With WC, we obtain for a neutral aluminum-on-copper antisite (Al_Cu) in intermetallic ScCu₂Al [Fm3̄m] (32-atom cell, from the pure elements) (remark: doubtful: it includes the strain energy of another functional's geometry) a ΔE_f of 0.23 eV. Calculations on a neutral nickel vacancy defect (Vac_Ni) (9-fold site) in intermetallic YNi₄Ga₆ [P6̄m2] (33-atom cell) with r²SCAN yield a mean radial shift ⟨Δr⟩ of the defect's first neighbours (negative if inward) of -0.034 angstrom and a largest displacement magnitude among host-lattice atoms of 0.106 angstrom. Calculations on tricalcium divanadate [R3̄m] with r²SCAN yield a median of the optical transition energies of 7.615 eV. Calculations on intermetallic SrAuAg [P6̄m2] with r²SCAN yield a near-Fermi-level density of states (DOS, window half-width ≈ 0.2 eV) of 0.311 states/eV per atom and an average Fermi velocity of 8.204 10⁵ m/s. Calculations on an intermetallic GdNiAl(101̄0) slab [P6̄2m] (11.8 Å film) with GGA-PBEsol yield an average distance from each atom to its closest neighbor of 2.620 angstrom, a film thickness measured between the outermost atomic centers of 10.80 angstrom and a minimum distance between any two atoms of 2.484 angstrom. With TM, we obtain for a neutral N interstitial in Mg2RhIn3 [Pmma] (24-atom cell, from the pure elements) (remark: doubtful: it includes the strain energy of another functional's geometry) a ΔE_f of 1.19 eV. Calculations on an intermetallic MnFe₂Co₈Ni(010) slab [Cmm2] (10.5 Å film) with GGA-PBEsol yield a work function Φ of 4.81 eV. With HSE, we obtain for a neutral platinum-on-copper antisite (Pt_Cu) (site 2 of 3) in intermetallic PtCu₆ [R3̄m] (28-atom cell) a near-Fermi-level density of states (DOS, window half-width ≈ 0.4 eV) of 0.231 states/eV per atom.